Computed values

crystal, theory, separation work [J/m^2], shortest interatomic distance across the interface [angstrom], interface dipole [eV]
rhombohedral NaYS2(0001) with a rhombohedral Bi2Se3(0001) overlayer, r2SCAN+rVV10, 0.338, 3.11, 0.925